Computed values

Within PET-OMAD-S (machine-learned potential), ordered CuCl0.5I0.5 (space group Pmc21) is found to have a bulk modulus of 54 GPa.

Within PBE+D3(BJ), Cs2AgGaCl6 (space group P-3m1) is found to have a conduction-band effective mass of 0.73 mₑ.

Within PBE+D3(BJ), MoPI (space group P63mc) is found to have a ΔHf of -0.15 eV per atom.

Within HSE06@PBE, the (11-20) facet of Ga2InP3 (space group P3m1) (3.9 Å thick film) is found to have an ionization potential of 5.96 eV.

Within PET-OMAD-S (machine-learned potential), a neutral antimony monovacancy (VSb) in Au3La2Sb (space group Pmm2) ((001) biaxial strain ε = +1% (indexed on the ordered crystal's axes), 24 atoms per cell, elemental reference states) is found to have a formation energy of 1.79 eV.

Within HSE06@PBE, the (110) facet of zinc blende tin carbide (space group F-43m) (5.3 Å slab, dangling bonds saturated with H) is found to have a calculated energy band gap of 3.06 eV.

Within DFT (PBEsol), the (110) facet of zinc blende Si0.5Ge0.5 (9.8 Å slab, dangling bonds saturated with H) is found to have a conduction band minimum below the vacuum level of 3.51 eV.

The (11-20) facet of Sn2CuAu (space group P-6m2) (10.6 Å thick film) was studied in PET-OMat-S (machine-learned potential), where its surface formation energy equals 0.67 J/m^2.

Within DFT (PBEsol), the (110) facet of Co2MoTa (space group Pmmm) (6.5 Å thick film) is found to have a DOS within ~0.2 eV of EF of 1.286 states/eV per atom.

Within CHGNet 0.3.0 (machine-learned potential), the (10-10) facet of platinum ditelluride (PtTe2) (space group P-3m1) (3.5 Å thick film) is found to have a surface formation energy of 0.48 J/m^2.

Within DFT (PBE), ordered CdS0.125Se0.125Te0.75 (space group Pmm2) is found to have a calculated largest eigenvalue gap in the neighborhood of the Fermi level of 0.464 eV and a calculated ε(lowest unoccupied) − ε(highest occupied) of 0.464 eV.

Within r2SCAN meta-GGA, the (010) facet of ordered W0.5Mo0.5Ge0.5Si1.5 (space group Amm2) (6.9 Å thick film) is found to have a surface formation energy of 2.21 J/m^2.

A neutral barium monovacancy (VBa) (site 1 of 2) in Ti2ZrBa3O9 (space group Amm2) (30-atom supercell) was studied in r2SCAN meta-GGA, where its average outward displacement of the defect's nearest neighbors equals 0.057 Å and its max. displacement of host atoms equals 0.114 Å.

Within PET-OMat-S (machine-learned potential), the (100) facet of CoWSi (space group Pnma) (12.0 Å thick film) is found to have a surface formation energy of 3.22 J/m^2.

Within revPBE+D3, the (10-10) surface of layered hexagonal AlN (space group P63/mmc) (11.5 Å film) is found to have a conduction band minimum below the vacuum level of 2.69 eV. Experiment gives AlN (P63mc) an electron affinity of 1.9 eV.

Ga substituting for Si in CdSiCTe (space group P3m1) (1 in 9) was studied in PET-OMAD-S (machine-learned potential), where its substitution energy E_sub equals -0.14 eV.